DFT results

r²SCAN gives the (121) surface plane of orthorhombic ZrCoNi (space group Imma, no. 74) an electron work function of 3.99 eV.
As measured, GeTe (R3m) has a work function of 4.8 eV (2e+20 carriers per cm³, p-type, from Al-Al2O3-GeTe junction, tunnelling). r2SCAN+D4 predicts that the (061) surface of GeTe (space group Cmcm) has an electron work function of 4.84 eV.
r2SCAN+rVV10 predicts that the (001) surface plane of tetragonal V3Te2 (space group I4/mmm, no. 139) has an electron work function of 4.04 eV.
r²SCAN gives the (112) surface of α-Ta5Si3 (space group I4/mcm) an electron work function of 3.88 eV.
r²SCAN predicts that the (010) surface plane of monoclinic CaAu6 (space group C2/c, no. 15) has an electron work function of 3.93 eV.
r²SCAN predicts that the (021) surface plane of monoclinic SrRu3O9 (space group P2_1/m, no. 11) has an electron work function of 5.81 eV.
r2SCAN+rVV10 gives the (01-11) surface plane of trigonal SbTe2 (space group P-3m1, no. 164) an electron work function of 4.76 eV.
r²SCAN gives the (321) surface plane of cubic Nb6AlSn (space group Pm-3, no. 200) an electron work function of 3.91 eV.
r²SCAN predicts that the (010) surface plane of orthorhombic Ta3Mo (space group Immm, no. 71) has an electron work function of 4.77 eV.
r2SCAN+rVV10 gives the (010) surface plane of orthorhombic AuGeTe (space group Pmn2_1, no. 31) an electron work function of 4.75 eV.
r²SCAN predicts that the (150) surface plane of orthorhombic Ti4InN (space group Cmcm, no. 63) has an electron work function of 4.35 eV.
r2SCAN+rVV10 predicts that the (111) surface plane of cubic YCu (space group Pm-3m, no. 221) has an electron work function of 2.98 eV.
r²SCAN predicts that the (211) surface of La3SnN (space group Pm-3m) has an electron work function of 2.40 eV.
r²SCAN predicts that the (100) surface plane of monoclinic Y3NiRh (space group P2_1/m, no. 11) (NM calculation) has an electron work function of 3.10 eV.
r²SCAN predicts that the (110) surface plane of tetragonal CaCr4C4 (space group I4/m, no. 87) has an electron work function of 2.07 eV.
In the lab, Be (P63/mmc) shows a work function of 4.98 eV (thermionic). r²SCAN gives the (10-11) surface of Be (space group P63/mmc) an electron work function of 5.08 eV.
r2SCAN+rVV10 gives the (0001) surface plane of hexagonal aluminium diboride (space group P6/mmm, no. 191) an electron work function of 4.89 eV.
r²SCAN gives the (103) surface of Sc2ZrN3 (space group Immm) an electron work function of 2.10 eV.
r²SCAN predicts that the (103) surface plane of orthorhombic CeRuRh (space group Imma, no. 74) has an electron work function of 3.24 eV.
RPBE predicts that the (10-14) surface plane of rhombohedral indium triphosphide (space group R-3m, no. 166) has an electron work function of 4.78 eV.
RPBE predicts that the (001) surface plane of orthorhombic MoPt2 (space group Immm, no. 71) has an electron work function of 5.24 eV.
r²SCAN predicts that the (10-10) surface plane of hexagonal Hf2ZnAl3 (space group P6_3/mmc, no. 194) has an electron work function of 4.25 eV.
r²SCAN gives the (001) surface plane of tetragonal Sc2ZrAg (space group P4/mmm, no. 123) an electron work function of 3.91 eV.
r²SCAN gives the (10-12) surface plane of hexagonal GaZr3N2 (space group P6_3/mmc, no. 194) an electron work function of 3.74 eV.